First-principles data

According to r2SCAN with spin–orbit coupling, MgY<sub>4</sub>Se<sub>7</sub> (Cm) (remark: The undoped crystal's own electrons and holes change the coefficient by 10 μV/K or more up to 10¹⁸ per cm³ at 900 K, and the second set's often at heavier doping and lower temperature too. Those values hang on the gap, and on giving electrons and holes the same relaxation time. r2SCAN usually makes a gap too narrow. HSE06 gives these bands a gap of 1.31 eV) has a undoped carriers of each sign (600 K) of 4.8e+15 per cm³ and a undoped carriers of each sign (900 K) of 2e+17 per cm³.

According to HSE06 with spin–orbit coupling, Ir<sub>2</sub>CaP<sub>2</sub> (P3<sub>2</sub>21) has a undoped carriers of each sign (300 K) of 1.1e+15 per cm³, a undoped carriers of each sign (600 K) of 1e+18 per cm³ and a undoped carriers of each sign (900 K) of 1.4e+19 per cm³.

At the r2SCAN with spin–orbit coupling level, BaLiP (P6<sub>3</sub>/mmc) shows a undoped carriers of each sign (900 K) of 3.6e+16 per cm³.

According to r2SCAN with spin–orbit coupling, BiInSeS2 (P21/m) (remark: The undoped crystal's own electrons and holes change the coefficient by 10 μV/K or more up to 10¹⁸ per cm³ at 900 K, and the second set's often at heavier doping and lower temperature too. Those values hang on the gap, and on giving electrons and holes the same relaxation time. r2SCAN usually makes a gap too narrow. HSE06 gives these bands a gap of 1.35 eV) has a undoped carriers of each sign (600 K) of 4.9e+15 per cm³ and a undoped carriers of each sign (900 K) of 3.2e+17 per cm³.

At the HSE06 with spin–orbit coupling level, NbNaS<sub>2</sub> (P6<sub>3</sub>/mmc) shows a undoped carriers of each sign (600 K) of 1.8e+15 per cm³ and a undoped carriers of each sign (900 K) of 1.3e+17 per cm³.

At the HSE06 with spin–orbit coupling level, AlInO<sub>2</sub> (R-3m) shows a undoped carriers of each sign (300 K) of 1.1e+16 per cm³, a undoped carriers of each sign (600 K) of 1.1e+18 per cm³ and a undoped carriers of each sign (900 K) of 6.7e+18 per cm³.

At the HSE06 with spin–orbit coupling level, Mo<sub>3</sub>WSe<sub>4</sub>S<sub>4</sub> (P3m1) shows a undoped carriers of each sign (600 K) of 1.1e+16 per cm³ and a undoped carriers of each sign (900 K) of 3.7e+17 per cm³.

At the r2SCAN with spin–orbit coupling level, Si<sub>2</sub>Te (Cmcm) (remark: The undoped crystal's own electrons and holes change the coefficient by 10 μV/K or more up to 10²⁰ per cm³ at 300 K, up to 10²⁰ at 600 K and up to 10²⁰ at 900 K, and the second set's often at heavier doping and lower temperature too. Those values, of which some even have their sign reversed, hang on the overlap, and on giving electrons and holes the same relaxation time. r2SCAN can close a real gap. HSE06 gives these bands a gap of 0.05 eV) shows a undoped carriers of each sign (300 K) of 8.3e+19 per cm³, a undoped carriers of each sign (600 K) of 1.2e+20 per cm³ and a undoped carriers of each sign (900 K) of 1.8e+20 per cm³.

At the HSE06 with spin–orbit coupling level, MoN2 (P63/mmc) shows a undoped carriers of each sign (900 K) of 1.9e+16 per cm³.

At the r2SCAN with spin–orbit coupling level, BiAgCs<sub>2</sub>Cl<sub>6</sub> double perovskite shows a undoped carriers of each sign (900 K) of 3.9e+15 per cm³.

According to r2SCAN with spin–orbit coupling, VAs<sub>2</sub> (C2/m) (remark: The undoped crystal's own electrons and holes change the coefficient by 10 μV/K or more up to 10²¹ per cm³ at 300 K, up to 10²¹ at 600 K and up to 10²¹ at 900 K, and the second set's often at heavier doping and lower temperature too. Those values, of which some even have their sign reversed, hang on the overlap, and on giving electrons and holes the same relaxation time. r2SCAN can close a real gap. HSE06 gives these bands no gap) has a undoped carriers of each sign (300 K) of 2.4e+20 per cm³, a undoped carriers of each sign (600 K) of 3.6e+20 per cm³ and a undoped carriers of each sign (900 K) of 5.4e+20 per cm³.

At the HSE06 with spin–orbit coupling level, rutile PtO<sub>2</sub> shows a undoped carriers of each sign (600 K) of 3.3e+16 per cm³ and a undoped carriers of each sign (900 K) of 7.8e+17 per cm³.

At the r2SCAN with spin–orbit coupling level, SnLa<sub>2</sub>S<sub>5</sub> (Pbam) (remark: The undoped crystal's own electrons and holes change the coefficient by 10 μV/K or more up to 10¹⁸ per cm³ at 300 K, up to 10¹⁹ at 600 K and up to 10²⁰ at 900 K, and the second set's often at heavier doping and lower temperature too. Those values, of which some even have their sign reversed, hang on the gap, and on giving electrons and holes the same relaxation time. r2SCAN usually makes a gap too narrow. HSE06 gives these bands a gap of 0.60 eV) shows a undoped carriers of each sign (300 K) of 1.5e+17 per cm³, a undoped carriers of each sign (600 K) of 3.6e+18 per cm³ and a undoped carriers of each sign (900 K) of 1.5e+19 per cm³.

According to HSE06 with spin–orbit coupling, zinc-blende InSb (F-43m) has a undoped carriers of each sign (300 K) of 5.1e+16 per cm³, a undoped carriers of each sign (600 K) of 4.9e+17 per cm³ and a undoped carriers of each sign (900 K) of 1.7e+18 per cm³.

At the r2SCAN with spin–orbit coupling level, ZrIn<sub>3</sub>Y<sub>3</sub>Se<sub>8</sub> (R-3m) (remark: The undoped crystal's own electrons and holes change the coefficient by 10 μV/K or more up to 10¹⁸ per cm³ at 300 K, up to 10¹⁹ at 600 K and up to 10¹⁹ at 900 K, and the second set's often at heavier doping and lower temperature too. Those values hang on the gap, and on giving electrons and holes the same relaxation time. r2SCAN usually makes a gap too narrow. HSE06 gives these bands a gap of 0.48 eV) shows a undoped carriers of each sign (300 K) of 2e+17 per cm³, a undoped carriers of each sign (600 K) of 4.1e+18 per cm³ and a undoped carriers of each sign (900 K) of 1.5e+19 per cm³.

At the r2SCAN with spin–orbit coupling level, Cu<sub>2</sub>P<sub>7</sub> (C2/m) (remark: The undoped crystal's own electrons and holes change the coefficient by 10 μV/K or more up to 10¹⁸ per cm³ at 900 K, and the second set's often at heavier doping and lower temperature too. Those values hang on the gap, and on giving electrons and holes the same relaxation time. r2SCAN usually makes a gap too narrow. HSE06 gives these bands a gap of 1.29 eV) shows a undoped carriers of each sign (600 K) of 2.8e+16 per cm³ and a undoped carriers of each sign (900 K) of 8.2e+17 per cm³.

At the HSE06 with spin–orbit coupling level, Ag2CdGeTe2Se2 (Fmm2) shows a undoped carriers of each sign (300 K) of 7.7e+14 per cm³, a undoped carriers of each sign (600 K) of 1.7e+17 per cm³ and a undoped carriers of each sign (900 K) of 1.6e+18 per cm³.

According to r2SCAN with spin–orbit coupling, Al4CoPr (No. 51) (remark: The undoped crystal's own electrons and holes change the coefficient by 10 μV/K or more up to 10²¹ per cm³ at 300 K, up to 10²¹ at 600 K and up to 10²¹ at 900 K, and the second set's often at heavier doping and lower temperature too. Those values, of which some even have their sign reversed, hang on the overlap, and on giving electrons and holes the same relaxation time. In the DFT code and without spin-orbit coupling, HSE06 gives these bands no gap) has a undoped carriers of each sign (300 K) of 7.5e+20 per cm³, a undoped carriers of each sign (600 K) of 8.7e+20 per cm³ and a undoped carriers of each sign (900 K) of 1e+21 per cm³.

At the HSE06 with spin–orbit coupling level, Ti2SrBaN4 (P4mm, no. 99) shows a undoped carriers of each sign (900 K) of 1.9e+15 per cm³.

At the HSE06 with spin–orbit coupling level, GaAgTeSe (I2<sub>1</sub>2<sub>1</sub>2<sub>1</sub>) shows a undoped carriers of each sign (600 K) of 1.1e+14 per cm³ and a undoped carriers of each sign (900 K) of 1.2e+16 per cm³.

According to HSE06 with spin–orbit coupling, BiLu<sub>3</sub>O<sub>3</sub> (C2/m) has a undoped carriers of each sign (300 K) of 8.6e+15 per cm³, a undoped carriers of each sign (600 K) of 2.3e+18 per cm³ and a undoped carriers of each sign (900 K) of 1.8e+19 per cm³.

At the r2SCAN with spin–orbit coupling level, GaCuTe<sub>2</sub> (P3m1) (remark: The undoped crystal's own electrons and holes change the coefficient by 10 μV/K or more up to 10²⁰ per cm³ at 300 K, up to 10²¹ at 600 K and up to 10²¹ at 900 K, and the second set's often at heavier doping and lower temperature too. Those values, of which some even have their sign reversed, hang on the overlap, and on giving electrons and holes the same relaxation time. r2SCAN can close a real gap) shows a undoped carriers of each sign (300 K) of 1.6e+20 per cm³, a undoped carriers of each sign (600 K) of 2.5e+20 per cm³ and a undoped carriers of each sign (900 K) of 3.6e+20 per cm³.

At the r2SCAN with spin–orbit coupling level, AuYSrTe<sub>3</sub> (P2<sub>1</sub>/m) (remark: The undoped crystal's own electrons and holes change the coefficient by 10 μV/K or more up to 10¹⁸ per cm³ at 600 K and up to 10¹⁹ at 900 K, and the second set's often at heavier doping and lower temperature too. Those values hang on the gap, and on giving electrons and holes the same relaxation time. r2SCAN usually makes a gap too narrow. HSE06 gives these bands a gap of 0.79 eV) shows a undoped carriers of each sign (300 K) of 6.1e+14 per cm³, a undoped carriers of each sign (600 K) of 2.3e+17 per cm³ and a undoped carriers of each sign (900 K) of 2.3e+18 per cm³.

At the HSE06 with spin–orbit coupling level, GeAs<sub>2</sub>Te<sub>4</sub> (R-3m) shows a undoped carriers of each sign (300 K) of 1.9e+16 per cm³, a undoped carriers of each sign (600 K) of 1.9e+18 per cm³ and a undoped carriers of each sign (900 K) of 1.3e+19 per cm³.